In2Zn (No. 140) was studied in DFT-LDA, where its density of states within about 0.2 eV of the Fermi level equals 0.400 states/eV per atom.
Within DFT-LDA, HfO4W (No. 7) (remark: doubtful: it includes the strain energy of another functional's geometry) is found to have a formation energy of -2.9 eV/atom.
Within DFT (PBEsol), Ga substituting for Si (10-fold site) in Si3Ta5 (No. 69) (substituted fraction x = 1/12) is found to have a density of states within about 0.4 eV of the Fermi level of 0.320 states/eV per atom.
A (010)-oriented surface of γ-O2Te (5.1 Å thick film) was studied in HSE03, where its electron affinity equals 2.6 eV.
Within DFT (PBE), InN3Sc2 (No. 164) is found to have a formation energy of -1.2 eV/atom.
Within HSE03, GeSi (No. 51) is found to have a calculated smallest direct gap of 1.056 eV.
Al substituting for Cd in CdS2Zn (No. 115) (substituted fraction x = 1/8) was studied in DFT (PBE), where its substitution energy equals 0.1 eV.
Within r2SCAN+D3(BJ), S2Se2TaZr (No. 6) is found to have a density of states within about 0.2 eV of the Fermi level of 0.362 states/eV per atom.
A (001)-oriented surface of MoN2O2Ti (No. 12) (6.3 Å thick film) was studied in MACE-MPA-0 (machine-learned potential), where its surface energy equals 0.2 J/m2.
Within DFT (PBEsol), AlMgO4Sc (No. 160) is found to have a volume of 11 Å³/atom.
Within DFT (PBEsol), In substituting for Ga in GaAl4N5 (R3m) (1 in 4) is found to have a substitution energy of 1.9 eV.
A (11-20)-oriented surface of PbSSeSn (No. 160) (4.3 Å thick film) was studied in DFT (PBE), where its electron affinity equals 3.3 eV.
A nanosheet of Bi3SbTe6 (No. 8) (2-layer stack) was studied in HSE06 hybrid DFT, where its calculated band gap equals 0.8 eV.
Within r2SCAN+SOC, a (100)-oriented surface of GeNi4Si (No. 31) (3.7 Å thick film) (remark: doubtful: it includes the strain energy of another functional's geometry) is found to have a surface energy of 1.9 J/m2.
Se substituting for Cl in Ba2BrClF2 (No. 99) (substituted fraction x = 1/4) was studied in PBE0@PBE, where its calculated widest gap near the Fermi level equals 3.464 eV, its calculated gap between filled and empty levels equals 2.266 eV, its net spin moment of the cell equals 1 μB and its largest spin moment on one atom equals 0.343 μB.
Al4Cu2Ni (No. 160) was studied in MACE-MPA-0 (machine-learned potential), where its formation energy equals -0.1 eV/atom.